{"formula": "dried a-SiO2 slab with a free OH coverage of 1.4 nm⁻² and strained Si exposed at the surface", "case": "Hf atom (bonded to O and 11 C, and to O of the surface) of intact adsorbed Hf(MeCp)2Me(OMe), surface coverage 0.69 nm⁻²", "xc": "r²SCAN+rVV10", "remark": "one small patch, and a learned potential made the glass; the surface is metastable, as it has a lower form", "bond length d(Hf-O) [Å]": 2.27, "smallest bond length d(Hf–C) [Å]": 2.30, "longest Hf–C bond length [Å]": 2.58, "Hf(adsorbate)-O(surface) bond distance [Å]": 2.38, "z − z(top heavy atom of the adsorbate-free surface) [Å]": 0.9}